Calculated properties

the CuNi₄Co₄Ga₃O₁₆(001) surface (#115) (slab: large) was studied in r2SCAN meta-GGA, where its r2SCAN-calculated adsorption energy E_ads for OH equals 0.60 eV, its r2SCAN-calculated adsorption energy E_ads for OOH equals 3.49 eV and its r2SCAN adsorption energy difference (OH minus OOH) equals -2.88 eV.

Within r2SCAN meta-GGA, the LiNi₄Co₄Ga₃O₁₆(001) surface (#115) (slab: large) is found to have a r2SCAN-calculated adsorption energy E_ads for OH of 0.54 eV, a r2SCAN-calculated adsorption energy E_ads for OOH of 3.26 eV and a r2SCAN adsorption energy difference (OH minus OOH) of -2.72 eV.

Within r2SCAN meta-GGA, the CoSeS(100) surface (#198) (slab: large) is found to have a r2SCAN-calculated adsorption energy E_ads for OH of 0.50 eV, a r2SCAN-calculated adsorption energy E_ads for OOH of 3.76 eV and a r2SCAN adsorption energy difference (OH minus OOH) of -3.26 eV.

The (001) surface of Cs2Pd9Pt4Rh2Te30 (Cm) was studied in r2SCAN meta-GGA, where its r2SCAN-calculated adsorption energy E_ads for OH equals 0.54 eV, its r2SCAN-calculated adsorption energy E_ads for OOH equals 3.53 eV and its r2SCAN adsorption energy difference (OH minus OOH) equals -2.98 eV.

the Ge₄Ir₄O₅(001) surface (#2) (slab: large) was studied in r2SCAN meta-GGA, where its r2SCAN-calculated adsorption energy E_ads for OH equals -0.70 eV.

The (001) surface of MnFe6Co4Al (Pmm2) (slab: large) was studied in r2SCAN meta-GGA, where its r2SCAN-calculated adsorption energy E_ads for OH equals -1.23 eV.

The (001) surface of TiCr2 (P4/nmm) was studied in r2SCAN meta-GGA, where its r2SCAN-calculated adsorption energy E_ads for OH equals -1.95 eV, its meta-GGA (r2SCAN) adsorption energy for *Cl equals -2.70 eV and its difference in adsorption energy (Cl minus OH) at the r2SCAN level equals -0.75 eV.

the HfTi₇N₈(100) surface (#225) was studied in r2SCAN meta-GGA, where its r2SCAN-calculated adsorption energy E_ads for OH equals -1.84 eV.